Task: estimate the r²SCAN result for the (10-10) facet of Sn2Ga3NiY3 (space group P-62m) (6.2-Å-thick slab).
Answer: calculated bandgap 0.00 eV

Task: estimate the HSE12 result for a (001) thin film of Au5Pd4 (~12 Å slab cut parallel to {100} of the cubic parent structure, with Cu occupying the outermost Au sites).
Answer: calculated bandgap 0.00 eV

Q: What does LDA give for the (100) surface of Cs2PtF4Cl2 (space group I4/mmm) (13.9 Å film)?
A: The calculated bandgap is 1.94 eV.

Q: What does HSE06 give for In3PdRu2Sc3 (space group P-62m)?
A: The calculated bandgap is 0.00 eV.

Q: What does HISS give for the (010) facet of Nb2ScB4 (space group Immm) (8.4-Å-thick slab)?
A: The calculated bandgap is 0.00 eV.

Task: estimate the HSE06 result for the (010) facet of Al5Cu2CoRh2 (space group Amm2) (4.2-Å-thick slab).
Answer: calculated bandgap 0.00 eV

Task: estimate the HSE06 result for Al3YO6 (space group C2/c).
Answer: calculated bandgap 6.28 eV

Task: estimate the r²SCAN result for the (001) facet of SnPt4 (space group Imma) (7.3-Å-thick slab).
Answer: calculated bandgap 0.00 eV

Task: estimate the r²SCAN result for the (11-20) facet of InCaCsBr6 (space group P312) (3.6-Å-thick slab).
Answer: calculated bandgap 3.23 eV

Q: What does HISS give for the (100) surface of Y3GeTe2 (space group Immm) (8.4 Å film)?
A: The calculated bandgap is 0.00 eV.

Task: estimate the r2SCAN+SOC result for HfB (space group Cmcm).
Answer: calculated bandgap 0.00 eV
As measured, HfB (phase not stated) has a band gap of 0 eV (a metal, no gap).

Task: estimate the BEEF-vdW result for the (11-20) facet of Cu2Ca2PAs (space group P-6m2) (8.1-Å-thick slab).
Answer: calculated bandgap 0.59 eV

Q: What does PBEsol give for GeSiO4 (space group I4_1md)?
A: The calculated bandgap is 3.01 eV.

Task: estimate the HSE06 result for the (110) facet of CuRuMo2 (space group P4mm) (9.0-Å-thick slab).
Answer: calculated bandgap 0.00 eV

Task: estimate the PBEsol+SOC result for the (100) surface of CeNi2Ge2 (space group I4/mmm) (4.1 Å film).
Answer: calculated bandgap 0.00 eV
In the lab, bulk CeNi2Ge2 (I4/mmm) shows a band gap of 0 eV (a metal, no gap).

Q: What does HSE06 give for the (010) facet of Ni2CoTe2 (space group Ibam) (20.7-Å-thick slab)?
A: The calculated bandgap is 0.00 eV.

Q: What does HSE06 give for the (010) facet of NbZr5C6 (space group C2/m) (4.9-Å-thick slab)?
A: The calculated bandgap is 0.00 eV.

Task: estimate the r2SCAN+D3(BJ) result for a two-dimensional structure of CdPbBr2I2 (space group C2/m) (layer count 2).
Answer: calculated bandgap 3.06 eV

Task: estimate the r²SCAN result for HfNbCSn (space group P63mc).
Answer: calculated bandgap 0.00 eV

Task: estimate the vdW-DF result for a (110) thin film of IrMo (~10 Å slab cut parallel to {100} of the cubic parent structure, with Co occupying the outermost Ir sites).
Answer: calculated bandgap 0.00 eV

Task: estimate the HSE06+D3(BJ) result for Mo4TaSe10 (space group P1).
Answer: calculated bandgap 0.00 eV

Task: estimate the HSE06 result for the (11-20) facet of NbHf2TiC4 (space group R3m) (6.4-Å-thick slab).
Answer: calculated bandgap 0.00 eV

Task: estimate the PBEsol result for La2Ni2GeSi (space group P-6m2).
Answer: calculated bandgap 0.00 eV

Q: What does HSE06 give for the (110) facet of MoYN3 (space group P2_1/m) (8.9-Å-thick slab)?
A: The calculated bandgap is 2.41 eV.

Q: What does PBEsol give for the (010) facet of Al4Ni2NbTa (space group Cm) (3.8-Å-thick slab)?
A: The calculated bandgap is 0.00 eV.

Q: What does HSE06 give for the (110) facet of CrW3V4 (space group P4/mmm) (6.4-Å-thick slab)?
A: The calculated bandgap is 0.00 eV.

Task: estimate the SG4 result for Mg2ZnCdS4 (space group Cm).
Answer: calculated bandgap 2.15 eV

Q: What does HSE06 give for Al4GaFe5 (space group P4/mmm)?
A: The calculated bandgap is 0.00 eV.

Q: What does HSE12 give for a (110) thin film of IrW (~8 Å slab cut parallel to {100} of the cubic parent structure, with Co occupying the outermost Ir sites)?
A: The calculated bandgap is 0.00 eV.

Q: What does LDA give for AlInCu2Te4 (space group I-42m)?
A: The calculated bandgap is 0.34 eV.

Q: What does HSE06 give for V3WAl2C2 (space group P3m1)?
A: The calculated bandgap is 0.00 eV.

Q: What does HSE06 give for Bi2MnMgS4Cl2 (space group C2/m) (remark: not the ground state)?
A: The calculated bandgap is 2.39 eV.